{"formula": "Mg-Rh-Bi compound MgRhBi", "sg": "F-43m", "xc": "r²SCAN", "electronic density of states N(EF) with SO coupling [per eV per atom]": 0.62}
{"formula": "rubidium strontium copper chloride Rb3SrCu2Cl9", "sg": "P-3m1", "xc": "r2SCAN+rVV10", "energy offset ΔE to the next same-spin valence band [eV]": 0.15}
{"formula": "S4N2", "sg": "P42nm", "xc": "r2SCAN+rVV10", "formation enthalpy [eV per atom]": 0.42}
{"formula": "Zr4Nb2Ga3C3", "sg": "C2/c", "xc": "r²SCAN", "average Bader charge of Zr [e]": 1.65, "average Bader charge of Nb [e]": 1.27, "average Bader charge of Ga [e]": -0.98, "average Bader charge of C [e]": -2.06}